{"formula": "Li3NaH8N4", "sg": "#5", "xc": "PET-MAD-S 1.6+D3(BJ) (machine-learned potential)", "remark": "without LO-TO splitting", "highest-frequency Γ mode without LO–TO splitting [1/cm]": 3498}
{"formula": "NiAgPBr", "sg": "#160", "xc": "PET-OMat-S (machine-learned potential)", "remark": "without LO-TO splitting", "highest-frequency Γ mode without LO–TO splitting [1/cm]": 381}
{"formula": "Mo8Ti2ZrHf", "sg": "#156", "xc": "PET-OMat-S (machine-learned potential)", "remark": "without LO-TO splitting", "highest-frequency Γ mode without LO–TO splitting [1/cm]": 325}
{"formula": "PbSbS2Br", "sg": "C2/m", "case": "+2% uniaxial strain along [100], other dimensions held", "xc": "DFT-PBEsol", "remark": "without LO-TO splitting", "highest-frequency Γ mode without LO–TO splitting [1/cm]": 288}